Calculated properties

When the etch reaction HfF4(s) + 2 HBr(g) → HfF2Br2(g) + 2 HF(g) of bulk solid HfF₄ (C2/c) is calculated with RPBE//r²SCAN+rVV10 (remark: only r2SCAN+rVV10 has a lab check's verdict), the ΔE_overall per atom removed is 0.93 eV.
When the reaction Hf* + 4 Cl* + C2H6(g) → Hf vacancy + HfCl3(C2H5)(g) + HCl(g) at a top Hf atom (originally bonded to 4 O and 3 Cl) on chlorinated monoclinic HfO2(-111), with 9.2 Cl per nm² (1.31 nm² cell) is calculated with r²SCAN+rVV10 (remark: this method missed its lab check on which materials etch; includes the strain of a crowded layer; may include a rearrangement of the surface), the ΔE_overall per atom removed is 3.65 eV.